Computed values

CsZr3F13 [P63mc] by r2SCAN+rVV10 => G-modulus 25 GPa, elastic modulus (E) 62 GPa